ScCaTlBr₆ (P3̄1c) was studied in r²SCAN+rVV10, where its average Tl Bader charge equals 0.73 e, its average Ca Bader charge equals 1.56 e, its average Sc Bader charge equals 1.93 e and its average Br Bader charge equals -0.70 e.
Sn₂Pd₄YLa (P6̄m2) was studied in r²SCAN, where its average La Bader charge equals 1.58 e, its average Y Bader charge equals 1.78 e, its average Pd Bader charge equals -0.89 e and its average Sn Bader charge equals 0.10 e.